Computed values

Task: estimate the HSE06 on r2SCAN geometries result for an O atom (bonded to 1 In, 1 Ga and 2 Zn; 3.46 Å from the defect) at interstitial H (charge -1; as H on metal; nearest metals Zn at 1.8 Å, Ga at 1.8 Å, In at 2.1 Å, In at 2.7 Å and Zn at 3.1 Å) in InGaZnO4 in the amorphous state (remark: such values missed their lab check; a learned potential made the glass; usually not the lowest form at this charge).
Answer: quadrupole coupling C_Q of ¹⁷O -1.71 MHz